First-principles data

MACE-MPA-0 (machine-learned potential) predicts that Y2Pd3ZnSi4 (yttrium palladium zinc silicide) [P-4m2, tetragonal] has a formation energy from the elements of -0.80 eV atom⁻¹.
MS-PBEl gives intermetallic YScAu2Pb2 [P3m1, trigonal] a formation energy from the elements of -0.68 eV atom⁻¹.
r²SCAN predicts that Ga13P2 (gallium phosphide) [R-3m, rhombohedral] has a formation energy from the elements of 0.02 eV atom⁻¹.
SOGGA gives BaTiS3 (barium titanium sulfide) [P4mm, tetragonal] (remark: doubtful) a formation energy from the elements of -1.69 eV atom⁻¹.
vdW-DF2 gives CePtSi (cerium platinum silicide) [P63/mmc, hexagonal] a formation energy from the elements of -1.06 eV atom⁻¹.
HSE06 gives Ge2Si2C [Imm2, orthorhombic] (remark: doubtful: it includes the strain energy of another functional's geometry) a formation energy from the elements of 0.41 eV atom⁻¹.
rSCAN predicts that Rb4PtAs2 (rubidium platinum arsenide) [R-3m, rhombohedral] (remark: doubtful: it includes the strain energy of another functional's geometry) has a formation energy from the elements of -0.46 eV atom⁻¹.
HSE06 predicts that intermetallic Ti2Cu3Ga [Cmmm, orthorhombic] (remark: doubtful) has a formation energy from the elements of -0.12 eV atom⁻¹.
SevenNet-l3i5 (machine-learned potential) gives intermetallic Rh8Cu [I4/mmm, tetragonal] a formation energy from the elements of 0.00 eV atom⁻¹.
PET-OMat-S (machine-learned potential) predicts that Ti4CoCu8Al3 [P4/mmm] has a formation energy from the elements of -0.13 eV atom⁻¹.
SevenNet-0 (machine-learned potential) gives intermetallic V4Mo3Mn [P4/mmm, tetragonal] a formation energy from the elements of -0.19 eV atom⁻¹.
revTPSS predicts that Tl4O5Te [I4/m, tetragonal] (remark: doubtful: it includes the strain energy of another functional's geometry) has a formation energy from the elements of -0.84 eV atom⁻¹.
MACE-MPA-0 (machine-learned potential) predicts that intermetallic CeYLi4In2 [P4/mmm, tetragonal] has a formation energy from the elements of -0.25 eV atom⁻¹.
PBEsol predicts that FeCoNi2B4 [Pm] has a formation energy from the elements of -0.41 eV atom⁻¹.
WC gives Cu7Si2 (copper silicide) [P-3m1, trigonal] (remark: doubtful: it includes the strain energy of another functional's geometry) a formation energy from the elements of -0.04 eV atom⁻¹.
WC gives intermetallic In2CoSn [P63/mmc, hexagonal] (remark: doubtful: it includes the strain energy of another functional's geometry) a formation energy from the elements of 0.24 eV atom⁻¹.